Calculated properties

HSE06 predicts that a sheet of Hf3Zr2Se10 has a computed widest band gap in the vicinity of the Fermi level of 1.069 eV and a computed E_LUMO − E_HOMO of 1.069 eV. HSE06 gives a W-for-Zn substitution (WZn) in zinc-blende ZnS (F-43m) (1 in 16) a computed widest band gap in the vicinity of the Fermi level of 2.371 eV and a computed E_LUMO − E_HOMO of 1.119 eV. Measurements on undoped ZnS (zincblende, F-43m) find a band gap of 3.54 eV (300 K, direct).